First-principles data

[OFR2] Hf5Ta in P-62m: density of states within about 0.2 eV of the Fermi level = 1.168 states/eV per atom
[DFT-LDA] PbVO₂ in R3̄m, no. 166, uniaxial strain ∥ [112̄0]: +2%, transverse dimensions constant: density of states within about 0.2 eV of the Fermi level = 0.965 states/eV per atom, mean Fermi velocity = 2.193 10⁵ m/s, spin polarisation near the Fermi level = 90.24 %, largest spin moment on one atom = 1.687 μB
[GGA-PBEsol] AlW₄Ge in I422, no. 97: density of states within about 0.2 eV of the Fermi level = 0.625 states/eV per atom, shear modulus (Hill average) = 107.1 GPa, Young's modulus (Hill average) = 282.4 GPa, elastic constant C11 = 378.3 GPa, elastic constant C12 = 225.7 GPa, elastic constant C13 = 181.8 GPa
[OFR2] Mo₂W in Cmme, no. 67: density of states within about 0.2 eV of the Fermi level = 0.566 states/eV per atom
[r²SCAN] Cd₂Ir₃Zr₂ in R3̄m, no. 166, +1.2% uniaxial deformation along [11̄00]: density of states within about 0.2 eV of the Fermi level = 0.474 states/eV per atom, energy relative to the unstrained cell = 1.270 meV/atom, uniaxial stress, positive in tension = 1.785 GPa
[HSE] Cu₈PtNi in P4/m, no. 83, (001) in-plane biaxial strain of +1.6% (remark: doubtful): density of states within about 0.2 eV of the Fermi level = 0.285 states/eV per atom
[GW (G0W0@PBEsol)] tantalum trialuminide in Pm3̄m, no. 221: density of states within about 0.2 eV of the Fermi level = 0.519 states/eV per atom, mean Fermi velocity = 5.983 10⁵ m/s
[optB86b-vdW] V₅Si in Cmmm, no. 65, P = 4.5 GPa: density of states within about 0.2 eV of the Fermi level = 0.982 states/eV per atom
[SCAN] Pd₂Y₂Ge in Immm, no. 71: density of states within about 0.2 eV of the Fermi level = 0.565 states/eV per atom
[WC] Nb₂CuSb₃ in P4̄m2, no. 115: density of states within about 0.2 eV of the Fermi level = 0.594 states/eV per atom
[MS2] Al₂Ga₂BSb₅ in R3m, no. 160: density of states within about 0.2 eV of the Fermi level = 0.031 states/eV per atom
[DFT-LDA] CoNiCu₂ in P4/mmm, no. 123: density of states within about 0.2 eV of the Fermi level = 1.491 states/eV per atom, mean Fermi velocity = 1.957 10⁵ m/s, spin polarisation near the Fermi level = -72.34 %, largest spin moment on one atom = 1.355 μB
[GAM] ScHfN2 in P4/mmm: density of states within about 0.2 eV of the Fermi level = 0.227 states/eV per atom, mean Fermi velocity = 8.800 10⁵ m/s, Drude plasma energy (mean over directions) = 6.580 eV, Drude plasma energy (in the basal plane) = 6.644 eV, Drude plasma energy (along c) = 6.450 eV, resistivity times mean free path, ρλ (mean over directions) = 10.88 10⁻¹⁶ Ω m²
[HSE] PtCoO2 in R-3m, +0.75% shear strain between [0001] and [11-20]: density of states within about 0.2 eV of the Fermi level = 0.063 states/eV per atom, energy relative to the unstrained cell = 0.162 meV/atom, shear stress = 0.681 GPa
[AM05] AuCd₅Pd₂ in Cmmm, no. 65: density of states within about 0.2 eV of the Fermi level = 0.330 states/eV per atom
[GGA-PBEsol] Pt₃Fe₂Mn in P2/m, no. 10 (remark: not the ground state): density of states within about 0.2 eV of the Fermi level = 0.734 states/eV per atom, spin polarisation near the Fermi level = -9.76 %, shear modulus (Hill average) = 97.25 GPa, Young's modulus (Hill average) = 252.2 GPa, largest spin moment on one atom = 3.508 μB, Poisson's ratio (Hill average) = 0.297
[r2SCAN+rVV10] Mo₇Ti in P4/mmm, no. 123, -3% (001) biaxial strain, out-of-plane dimension fixed: density of states within about 0.2 eV of the Fermi level = 0.456 states/eV per atom, energy relative to the unstrained cell = 57.73 meV/atom, mean in-plane stress, positive in tension = -21.44 GPa
[PBEsol+SOC] IrMn₃Hf₂ in R3̄m, no. 166 (remark: not the ground state): density of states within about 0.2 eV of the Fermi level = 0.919 states/eV per atom, largest spin moment on one atom = 2.062 μB, largest orbital moment on one atom, in size = 0.037 μB
[GGA-PBEsol] Mo2Ru3Al in Cmmm, on the lattice of Nb2Ru3Al: density of states within about 0.2 eV of the Fermi level = 0.924 states/eV per atom, Drude plasma energy (mean over directions) = 4.889 eV, resistivity times mean free path, ρλ (mean over directions) = 8.381 10⁻¹⁶ Ω m²
[optB88-vdW] AuRuHf₂ in Fm3̄m, no. 225: density of states within about 0.2 eV of the Fermi level = 0.791 states/eV per atom, mean Fermi velocity = 4.777 10⁵ m/s, shear modulus (Hill average) = 25.28 GPa, Young's modulus (Hill average) = 72.27 GPa, elastic constant C11 = 182.4 GPa, elastic constant C12 = 164.5 GPa
[rMS-RPBEl] Al₃Ti₄ in P6/mmm, no. 191: density of states within about 0.2 eV of the Fermi level = 0.550 states/eV per atom
[HSE] RhTiSc in P4/nmm, no. 129: density of states within about 0.2 eV of the Fermi level = 0.404 states/eV per atom
[GGA-PBEsol] Fe₂SrSiP in I4mm, no. 107, fixed CaFe₂SiP cell: density of states within about 0.2 eV of the Fermi level = 0.676 states/eV per atom
[HSE] ZnZr in Pnma, no. 62: density of states within about 0.2 eV of the Fermi level = 0.407 states/eV per atom